DFT results

Q: What does DFT (r2SCAN) give for VLiO2F2 in P21/c?
A: The density ρ is 3.43 g/cm3, the E_hull (compound itself excluded from the hull) is -4 meV per atom and the cohesive energy is 5.12 eV/atom.